LiHfIrSi (F-43m)
functional: r²SCAN
electron effective mass: 0.48 m_0

Pb3CdS2Se2 (R3m), -0.75% biaxial strain in the (11-20) plane
functional: TASK
remark: doubtful
electron effective mass: 0.27 m_0

Li6PO5Br (F-43m), +1.5% biaxial strain in the (001) plane
functional: GGA-PBEsol
electron effective mass: 0.54 m_0

CdPb2ZnO4 (Imm2), at 2.5 GPa
functional: r²SCAN
remark: doubtful
electron effective mass: 0.26 m_0

Pb2SeBr2 (R-3m), -3.6% uniaxial strain along [1-100]
functional: DFT-LDA
electron effective mass: 0.26 m_0

CO2 (Pbcn)
functional: PBEsol+D3(BJ)
electron effective mass: 0.75 m_0

InAsO4 (P2_1/c)
functional: DFT-LDA
electron effective mass: 0.20 m_0

N-Nb2O5 (C2/m), -2% biaxial strain in the (001) plane
functional: HISS
electron effective mass: 0.74 m_0
lab value: unstrained Nb2O5 (phase not stated): electron mass 3 m_e (density-of-states)

SrPb2Te3 (P-3m1), on the lattice of SrSn2Te3
functional: rVV10+SOC
electron effective mass: 0.07 m_0

ZnGa2SnO6 (R3), +2% uniaxial strain along [11-20]
functional: r²SCAN
electron effective mass: 0.23 m_0

PtZr2S3Se3 (R3)
functional: r2SCAN+rVV10
remark: doubtful
electron effective mass: 1.12 m_0

BaNiF6 (R-3m), +1.5% biaxial strain in the (0001) plane
functional: AM05
remark: doubtful
electron effective mass: 2.35 m_0

Ca8Te3SeF8 (C2/m), on the lattice of Ca8Te3SeH8
functional: r²SCAN
remark: doubtful
electron effective mass: 1.33 m_0

Mg2Cd4Se4TeS (Cm)
functional: HSE
electron effective mass: 0.16 m_0

Cs2SnClBr5 (I4mm)
functional: GGA-PBEsol
electron effective mass: 0.37 m_0

LiNbIrTl (F-43m), on the lattice of LiNbIrAl
functional: GGA-PBEsol
electron effective mass: 0.35 m_0

MgCd2Sn2O5 (Cm)
functional: GGA-PBEsol
electron effective mass: 0.58 m_0

AsOF (Cc), at 8 GPa
functional: HSE06+D3
electron effective mass: 0.84 m_0

CSe2 (P42/mnm)
functional: r2SCAN+D3(BJ)
remark: doubtful
electron effective mass: 1.13 m_0

In2AlPAs2 (P3m1)
functional: HSE12s
electron effective mass: 0.09 m_0

RbKCu2C4 (P-4m2), at 2 GPa
functional: DFT-LDA
electron effective mass: 0.37 m_0

C12H16CdN2S8 (C2/m)
functional: r2SCAN+D3(BJ)
electron effective mass: 1.74 m_0

AgAlSiTe4 (I-4), +2.4% uniaxial strain along [001], other dimensions held
functional: LAK
electron effective mass: 0.60 m_0

Ba3HfMn2O9 (P3m1)
functional: TASK
remark: doubtful
electron effective mass: 0.67 m_0

rock salt AlN, -3% uniaxial strain along [110], other dimensions held
functional: GGA-PBEsol
electron effective mass: 0.37 m_0

Mo2S3Te, sheet
functional: DFT-LDA
electron effective mass: 0.60 m_0

Rb4O8ICl3 (Imm2), +2% uniaxial strain along [010]
functional: GGA-PBEsol
remark: doubtful
electron effective mass: 0.81 m_0

NaNbWO6 (P-421m)
functional: GGA-PBEsol
remark: doubtful
electron effective mass: 0.85 m_0

Mg2SnTe4 (I-42m)
functional: revTPSS
electron effective mass: 0.51 m_0

BaSrTe2O8 (P-3m1)
functional: r²SCAN
electron effective mass: 0.54 m_0

zinc blende GaN, +0.8% uniaxial strain along [110]
functional: GGA-PBEsol
electron effective mass: 0.16 m_0
lab value: unstrained GaN (zincblende, F-43m): electron mass 0.15 m_e

Sr4SeTe3 (Cmmm), -1.2% uniaxial strain along [100]
functional: GGA-PBEsol
remark: doubtful
electron effective mass: 0.33 m_0